DFT results

Ag2CuAsS4 [Pmn21] | DFT-r2SCAN | total (electronic + ionic) dielectric constant: 11.8
Sc3AgGa2 [P-3m1] | DFT-r2SCAN | magnetization M: 0.00 μB/atom
NbBa3As3O [Pnma, #62] | DD-r2SCANH with spin-orbit coupling | energy by which the lowest direct gap exceeds the band gap with the DD-r2SCANH functional: 0.04 eV
In2AgAsS2 [Cm, #8] | r2SCAN+rVV10 | crystal density: 5.15 g cm⁻³ | E_compound − E_competing phases: 52 meV per atom | cohesive energy E_c: 3.41 eV atom⁻¹
LiBi intermetallic [P4/mmm, #123] | r2SCAN+rVV10 | cell volume per atom: 23.5 A^3/atom
bismuth telluride (Bi2Te) [P-3m1, #164] | r2SCAN+D4 | crystal density: 8.53 g cm⁻³ | E_compound − E_competing phases: 6 meV per atom | density of states at the Fermi energy: 0.04 per eV per atom
In3SbS6 [P2_1/m, #11], (10-1) face | r2SCAN+rVV10 | ionization potential (IP): 4.91 eV
aluminum niobium oxide (AlNb3O9) [Pmc2_1, #26], (210) face | DFT-r2SCAN | surface energy γ: 0.66 J/m^2
iron aluminum boride (Fe6AlB2) [Immm, #71], (111) face | DFT-r2SCAN | surface energy γ: 2.14 J/m^2
L10 PtMn, (110) face | DFT-r2SCAN | surface energy γ: 2.09 J/m^2
Cs4FeMo3O12 [Cc] | derived from displacements and Berry phases for the dielectric response (r2SCAN+U) | average polar-mode frequency ⟨ω⟩: 77 cm⁻¹
vanadium molybdenum oxide (V3MoO6) [R3, #146] | r2SCAN+U | piezoelectric charge coefficient d_33 along the direction of its maximum: 1.6 pC/N | largest e_33 over all crystal orientations: 0.52 C m⁻² | maximum effective transverse piezoelectric coefficient e31,f: 0.12 C m⁻² | hydrostatic piezoelectric charge coefficient: 1.89 pC/N | minimum principal piezoelectric strain coefficient for a field along the polar axis: -1.2 pC/N | maximum shear-mode piezoelectric charge coefficient: 2.6 pC/N
calcium indium oxide (CaIn5O8) [F-43m, #216] | G₀W₀@r2SCAN | reduction in band dispersion at E_F by G₀W₀ corrections to r²SCAN: -11 % | G0W0 occupied bandwidth (r2SCAN starting point): 2.63 eV | Fermi-level renormalisation factor Z from single-shot GW on r²SCAN: 0.631
silver magnesium aluminum selenide (AgMg2AlSe4) [I-42m, #121] | strained cells' levels (r2SCAN, without spin-orbit coupling) | conduction-band deformation potential: 3.9 eV
tetragonal BaO2 [I4/mmm, #139] | r2SCAN0 | formation energy per atom: -2.07 eV atom⁻¹; vs experiment: formation enthalpy = -634.3 kJ/mol, or -2.191 eV/atom (single crystal, 298 K)
Sc2SbTe [P-6m2, #187] | G₀W₀@r2SCAN | G0W0 quasiparticle lifetime of electrons 2 eV above the Fermi level: 2.1 fs | G0W0 electron inelastic mean free path at 2 eV: 0.4 nm | G0W0 electron inelastic mean free path at 5 eV: 0.7 nm | hot-hole lifetime at 2 eV (G0W0): 9.5 fs | hole IMFP at 2 eV (G0W0): 3.6 nm
neodymium tantalum oxide (Nd3TaO7) [Cmcm, #63], (101) face | r2SCAN+rVV10 (remark: may be polar) | surface energy γ: 1.46 J/m^2
silver beryllium tin telluride (Ag2BeSnTe4) [I-42m, #121] | r2SCAN+rVV10 | cell volume per atom: 29.8 A^3/atom
ordered inverse spinel TiZn2O4 | DFT-r2SCAN | average LO phonon energy: 74 meV | high-frequency relative permittivity used in polaron modelling: 4.85 | ε_static (polaron model input): 22.5
magnesium mercury telluride (Mg3HgTe4) [P-43m, #215] | r2SCAN+rVV10 | maximum directional lattice thermal conductivity at 300 K from the Boltzmann transport equation with r2SCAN: 2.26 W/(m K)
magnesium aluminum silicide (MgAl2Si2) [P-3m1, #164] | optB86b-vdW | cell volume per atom: 19.1 A^3/atom
rubidium tungsten oxide (Rb2WO4) [C2/m, #12], temperature: 900, carriers: electrons, doping: 19 | DFT-r2SCAN | n-type power factor anisotropy at 900 K (AMSET, best-axis peak over worst-axis value at the same doping): 3.9 | peak dimensionless figure of merit for electron carriers at 900 K with an assumed phonon thermal conductivity κ_ph: 0.07 | conduction-band deformation potential: 1.4 eV | high-frequency dielectric constant used as input to AMSET: 2.5 | static dielectric constant ε_s (AMSET input): 6.2 | ħω_po: 22 meV
iron aluminum carbide (Fe6Al2C) [P4/mmm, #123] | DFT-r2SCAN | ratio of the two largest principal plasma energies (smaller/larger): 1 | solar absorptivity of a planar surface: 46 % | visible light transmission (VLT) at 10 nm film thickness: 25 % | −Re(ε)/Im(ε) at a wavelength of 633 nm: 0.00 | optical reflectance for 633 nm light: 52 % | polarised reflectance contrast ΔR at 633 nm: 3 points
bismuth indium oxide (BiInO2) [P6_3/mmc, #194] | Boltzmann equation in the hybrid HSE06 (remark: without scattering by electrons; metallic, and in good metals electrons carry most of the heat; the lattice part leaves out scattering by electrons, so may be too high) | κ_ph anisotropy ratio (max/min, 300 K, HSE06-BTE): 1.15 | min. principal κ_L (300 K, BTE, HSE06): 5.86 W/(m K) | directionally averaged HSE06 κ_L at 300 K: 6.46 W/(m K)
Ba2Pd7 intermetallic [R-3m, #166] | DFT-r2SCAN | shear modulus: 34 GPa | Young's modulus: 91 GPa
C14 MoBe2 [P63/mmc], (0001) surface | r2SCAN+rVV10 | surface energy γ: 3.22 J/m^2
Cs2RbTe3 [C2/m] | HSEsol | cell volume per atom: 47.4 A^3/atom
bcc SF6, (100) face | r2SCAN+rVV10 | surface energy γ: 0.08 J/m^2
yttrium thorium nitride (Y8ThN6) [R-3, #148] | DFT-r2SCAN | formation energy per atom: -1.49 eV atom⁻¹
ThRh2In2 intermetallic [Cmc2_1, #36] | DFT-r2SCAN | ratio of the two largest principal plasma energies (smaller/larger): 0.75 | solar absorptivity of a planar surface: 38 % | visible light transmission (VLT) at 10 nm film thickness: 23 % | −Re(ε)/Im(ε) at a wavelength of 633 nm: 0.23 | optical reflectance for 633 nm light: 58 % | polarised reflectance contrast ΔR at 633 nm: 7 points
magnesium mercury sulfide (MgHg3S4) [P-43m, #215] | DFT-r2SCAN | r2SCAN-calculated ε_inf: 7.18
cerium hafnium oxide (CeHf3O8) [P1, #1] | DFT-r2SCAN (remark: without LO-TO splitting) | maximum zone-center phonon frequency (no LO-TO splitting): 714 cm⁻¹